Calculated properties

Compound	Functional	Remark	Result
one Hf atom on free-standing graphene with a divacancy whose 4 rim atoms are each terminated by one H	r²SCAN+rVV10	this method missed its lab check; a lower state that displaces an atom of the sheet isn't counted	maximum binding energy over all sites, relative to the free atom (positive = bound) 3.72 eV; energy of the Hf atom at its global minimum site, bulk Hf as reference 2.96 eV; energy at the most stable site relative to an adatom on the pristine sheet -2.09 eV
one Ru atom on free-standing graphene with a six-atom hole (one ring) whose 6 rim atoms are replaced by O	rev-vdW-DF2 on r²SCAN+rVV10 geometries	the same calculation in r2SCAN+rVV10 missed its lab check	maximum binding energy over all sites, relative to the free atom (positive = bound) 1.87 eV; energy at the most stable site relative to an adatom on the pristine sheet -0.05 eV